| crystal | space group | theory | result |
|---|---|---|---|
| Y2CoAl4Ge2 | I4/mmm | DFT (r2SCAN) | average Y Bader charge 1.54 e; average Co Bader charge -4.48 e; average Al Bader charge 1.44 e; average Ge Bader charge -2.19 e |
| Nd11Ni4In9 | Cmmm | DFT (r2SCAN) | average Nd Bader charge 1.24 e; average Ni Bader charge -1.17 e; average In Bader charge -0.99 e |
| Y6Pd2Ga | Immm | DFT (r2SCAN) | average Y Bader charge 1.15 e; average Pd Bader charge -2.26 e; average Ga Bader charge -2.36 e |
| AuSbPo | C2/c | r2SCAN+rVV10 | average Au Bader charge -0.52 e; average Sb Bader charge 0.43 e; average Po Bader charge 0.09 e |
| K2MgSi4O10 | P-1 | DFT (r2SCAN) | average K Bader charge 0.88 e; average Mg Bader charge 1.77 e; average Si Bader charge 3.33 e; average O Bader charge -1.69 e |
| Sr2PdAl2 | C2/c | DFT (r2SCAN) | average Sr Bader charge 1.28 e; average Pd Bader charge -2.66 e; average Al Bader charge 0.06 e |
| Nd(NO3)(SO4)·3H2O | P21/m | r2SCAN+rVV10 | average N Bader charge 0.90 e; average H Bader charge 0.64 e; average Nd Bader charge 2.37 e; average S Bader charge 4.09 e; average O Bader charge -1.12 e |
| Ca2RhIr3P4 | P-4m2 | DFT (r2SCAN) | average Ca Bader charge 1.41 e; average Rh Bader charge -0.20 e; average Ir Bader charge -0.63 e; average P Bader charge -0.18 e |